CePt₃ (space group Pm-3m, cubic) by r2SCAN -> bulk modulus K 188 GPa
Ta₆RhIr (space group Pm-3, cubic) by r2SCAN -> bulk modulus K 249 GPa
Na₄BaSi₂Se₆ (space group C2, monoclinic) by r2SCAN+rVV10 -> bulk modulus K 28 GPa
MnRhPtZn (space group F-43m, cubic) by r2SCAN -> bulk modulus K 188 GPa